Computed values

Crystal  Space group  Functional  Result
MgPd2Zn3  C2/c  r²SCAN  field gradient Vzz (Mg) -0.88 ×10²¹ V/m²; field gradient's asymmetry (Mg) 0.62; quadrupole coupling size (Mg) 4.23 MHz; highest NQR line (Mg) 1.19 MHz; field gradient Vzz (Pd) -2.55 ×10²¹ V/m²; field gradient's asymmetry (Pd) 0.71
hexagonal Tl3POS3  P63  HSE06  computed band gap 2.52 eV
orthorhombic CaScPt  Pnma  r²SCAN  nearest neighbours (Sc–Pt) 2.72 Å; nearest neighbours (Ca–Pt) 3.13 Å
tetragonal Hf2Fe2Ir2ZnAl  P-4m2  r²SCAN  formation energy -0.54 eV/atom
HfTi4Bi  C2/m  r²SCAN  resistivity times mean free path along worst axis 49.6 ×10⁻¹⁶ Ω m²
trigonal Sr3Al2SnO9  P-3m1  r²SCAN  net magnetic moment 0.13 μB/atom
C36H30As2N2O4Pd  P-1  r2SCAN+rVV10  distance to the next valence band 0.00 eV
cubic Rb3Pb4F12  Im-3  r²SCAN  formation energy -2.59 eV/atom
monoclinic SrYNiSe3  C2/m  r²SCAN  volume 24.3 Å³/atom
rhombohedral BaCaSe2  R-3m  r2SCAN+rVV10  electron density of states mass 1.0 m_e; effective density of conduction states at 300 K 2.6e+19 per cm³; distance to the next conduction band 2.69 eV; hole mass 0.75 m_e; hole density of states mass 0.75 m_e; effective density of valence states at 300 K 1.6e+19 per cm³
Ba3Pt2Sn4  C2/m  r²SCAN  reflectance (450 nm) 37 %; reflectance (550 nm) 41 %; reflectance (633 nm) 47 %; reflectance (650 nm) 48 %
monoclinic NaLi3Pa2S6  C2/m  r²SCAN  electrons per atom (filled shells, Pa 6d) 2.6; electrons per atom (filled shells, Pa 5f) 1.7; band centre from the Fermi level (filled shells, Pa 5f) -1.95 eV; electrons per atom (filled shells, S 3p) 4.7; band centre from the Fermi level (filled shells, S 3p) -3.73 eV